Simulation summary

According to r²SCAN, cubic InTh4S3 (Pm-3m, cubic) has a cell volume per atom of 26.0 A^3/atom. According to r2SCAN's bands fitted to HSE06's (with spin-orbit coupling), titanite-type CaGe2O5 (C2/c, monoclinic) has a bandgap of the input band structure (HSE06 with spin-orbit coupling, negative if the bands overlap) of 4.73 eV. According to r²SCAN, ZnSi8S (R3m) has a shear modulus of 60 GPa and an E-modulus of 147 GPa. According to G0W0@r2SCAN (with r2SCAN's spin-orbit coupling added), rhombohedral Sb2Se3 (R-3m) has a calculated min. direct gap (G0W0, incl. SOC) of 0.21 eV and a calculated energy difference between the lowest direct and fundamental quasiparticle gaps (G₀W₀ including spin–orbit coupling) of 0.00 eV.